The band of the O-H stretch of hydrogen-bonded OH bonded to Hf and Si (one mode per cell) at the reacting site after the step O-HfI3* + H → O-HfI2* + HI (earlier: HfI4 binds at O-H and loses I as HI) on α-cristobalite SiO2(101) surface with 4.9 single silanol groups per nm² (lateral cell size 1.6 nm²) was studied in DFT-PBEsol (remark: the product may have lower forms), where its average bond length for the stretching mode equals 0.998 Å.